crystal & system & functional & remark & result & experimental value \\
\hline
CH3C adlayer on the Mo/N-terminated β-Mo2N(001) surface & surface cell area 1.08 nm² & optB88-vdW//rev-vdW-DF2 & not checked against measurements & ΔE_f per adsorbate at 0.9 nm^-2 vs. CH4(g) and H2(g), mean 1.00 eV; ΔE_f per adsorbate at 1.9 nm^-2 vs. CH4(g) and H2(g), mean 1.08 eV; ΔE_f per adsorbate at 2.8 nm^-2 vs. CH4(g) and H2(g), mean 1.15 eV; ΔE_f per adsorbate at 4.6 nm^-2 vs. CH4(g) and H2(g), mean 1.28 eV; ΔE_f per adsorbate at 5.6 nm^-2 vs. CH4(g) and H2(g), mean 1.37 eV; ΔE_f per adsorbate at 6.5 nm^-2 vs. CH4(g) and H2(g), mean 1.57 eV & - \\
Si vacancy near the interface of pseudomorphic Si0.75Ge0.25 on Si(001) & 3.4 Å into the Si from interface 1, at a site bonded to 4 Si & HSE & one site in one model; this method missed its lab check & one third of the trace of the 29Si hyperfine tensor A, atom with the most spin, charge state -1 -358.8 MHz & - \\
electron-impact fragmentation of ReOCl gas into the cation ReO⁺ and the atomic anion Cl⁻ & - & ωB97M-V//ωB97X-D3(BJ) & not checked against measurements; a ground state's spin is unsure & thermodynamic threshold energy at 0 K 9.77 eV & - \\
Si(SiH3)3-F + OH⁻ (Si-F cleavage in water, cluster model of halogen-etched Si) & 1 further explicit water, etchant at 1 mol/L, associative path & r²SCAN-D4/SMD//B3LYP-D4 & this method missed its lab check; the change with temperature is unreliable; rough, as its top isn't a saddle; with so few waters the separated reactants lie too high, so the etchant seems too reactive & log10(k_Eyring/s⁻¹) per bond at 80 °C with 1 mol/L etchant 7.5 & - \\
anatase (TiO2) & interstitial magnesium atom, in the lowest-lying minimum on its diffusion path & GGA-PBEsol & not checked against measurements & charge-state +2 relaxation volume, Fermi level pinned to the valence band edge 7.4 Å^3; charge-state +2 relaxation volume, Fermi level pinned to the conduction band edge 4.9 Å^3 & - \\
Y-substituted wurtzite Al0.83Sc0.17N (16.7% cation-site substitution) & relaxed lattice parameters and positions (zero stress), one Al32Sc8Y8N48 SQS, no configurational averaging & GGA-PBEsol & not checked against measurements & a lattice parameter 3.312 Å; c-axis lattice parameter 5.060 Å & - \\
wurtzite AlN alloyed with Ca and Si at 8.33% and 8.33% of the cation sites, respectively & film orientation (0001), biaxial strain -2%, one Al40Ca4Si4N48 SQS, switching path: uniform, via layered hexagonal & r²SCAN+rVV10 & not checked against measurements & energy barrier to polarisation reversal, ΔE_b 630.7 meV per formula unit; energy of the polarization-reversed state with respect to the starting state, for a fixed dopant arrangement 1.2 meV per formula unit; P_s along c (ΔP/2) 142.3 μC cm⁻² & - \\
C on O's site in a stack of monoclinic ZrO2(010) between TiN(001) electrodes with 5.5 more O per nm² & 0.8 Å from the electrode's outer plane at interface 1, at a site bonded to 1 Ti + 2 Zr, 9.2×10¹³ per cm² & r²SCAN & one site in one model; the defect moves or rebonds away from this site; includes another atom's leaving its site; includes a wider rearrangement of the stack; only its sign was checked against measurements & electron Schottky barrier shift (positive if the effective work function rises) 0.16 eV & - \\
amorphous ternary oxide containing indium and zinc in a mole ratio of 1 to 2 & O atom (bonded to 1 In and 3 Zn at 1.94 to 2.17 Å), non-defective cell, melt-quench realization 2 & r²SCAN & such values missed their lab check; a learned potential made the glass & nuclear quadrupole coupling constant C_Q of ¹⁷O 1.52 MHz; electric field gradient asymmetry parameter 0.27 & - \\
Ge & gold on a lattice site, total magnetization (μB): 0 for q = -1, 1 for q = -2 & HISS & the spin is unsure; this method missed its lab check & transition level ε(-2/-1) measured from the VBM 0.76 eV; transition level ε(-2/-1) measured down from the CBM 0.31 eV & Ge (Fd-3m): defect level above the valence band 0.5 eV (for Au, substitutional, second of two acceptor levels), defect level below the conduction band 0.2 eV (for Au, second acceptor level) \\
gas-phase reaction Hf(CH3)2Cp2 + cyclo[NHSiH2NHSiH2] → Hf(cyclo[NSiH2NHSiH2])(CH3)Cp2 + CH4 & second reactant: a molecular model of a silazane ring of two Si; surface modeled: silicon nitride & r²SCAN-D4//ωB97X-D3(BJ) & not checked against measurements; a structure keeps a stray imaginary mode & enthalpy of reaction at 298 K -140.4 kJ/mol & - \\
fluorinated α-Al2O3(0001) with 10.2×10¹⁴ F/cm² & reaction Al(CH3)* + F* + CH4(g) → Al(CH3)2* + HF(g) at a top Al atom (originally bonded to 3 F and 3 O), surface: rebuilt, cell area: 1.37 nm² & HSE06-D3(BJ)//r²SCAN+rVV10 & not checked against measurements; a state may be metastable; the starting site has a lower form; the surface has many rebuilt forms, and lower ones may exist & reaction energy of the ligand's uptake 3.06 eV & - \\